Computed values

We ran r²SCANh on Rh₂TiGa (space group Fm3̄m, no. 225) and found that its formation energy is -1.03 eV per atom.
We ran PBEsol on ScZrTe₂ (space group P6̄m2, no. 187) and found that its formation energy is -1.07 eV per atom.
We ran r2SCAN on ZnGa2P4 (space group P21/c) and found that its formation energy is -0.41 eV per atom.
We ran r2SCAN on ordered Tl₄BSe₃Br₀.₅Cl₀.₅ (space group P1, no. 1) and found that its formation energy is -0.53 eV per atom.
When MgTi₂RuH₄ (space group P4/mmm, no. 123) is calculated with PBEsol, the formation energy is -0.43 eV per atom.
We ran HSE06 on Sr3AsCl3 (space group Pm-3m) and found that its formation energy is -2.21 eV per atom.
When SrSn₃ (space group Pm3̄m, no. 221) is calculated with r2SCAN, the formation energy is -0.37 eV per atom.
We ran PBEsol on Hg₂B₅O₉Cl·H₂O (space group P1, no. 1) and found that its formation energy is -1.81 eV per atom.